When one HCl molecule in TiSi$_{2}$O$_{6}$ in non-crystalline form (at one cell's bottleneck, in a ring of 3 Ti, 4 Si and 7 O atoms, centred 2.14 Å from the nearest atom of the undisturbed glass, closest contact H to O 1.67 Å) is calculated with r2SCAN on r2SCAN+rVV10 geometries (remark: not checked against measurements; a learned potential made the glass; for the intact gas, which may also react with the glass), the E$_{a}$ for permeation (highest transition state on the easiest route through the glass vs. the free gas) is 1.32 eV and the energy barrier for diffusion along the easiest path through the glass (highest point minus lowest-energy site) is 1.57 eV.

We ran r2SCAN on r2SCAN+rVV10 geometries on one He atom in CaMgSi$_{2}$O$_{6}$ in non-crystalline form (at one cell's bottleneck, in a ring of 3 Ca, 1 Mg, 2 Si and 6 O atoms, centred 1.56 Å from the nearest atom of the undisturbed glass, closest contact He to O 2.15 Å) (remark: not checked against measurements; a learned potential made the glass; bonds of the glass change) and found that its E$_{a}$ for permeation (highest transition state on the easiest route through the glass vs. the free gas) is 0.92 eV and its energy barrier for diffusion along the easiest path through the glass (highest point minus lowest-energy site) is 0.92 eV.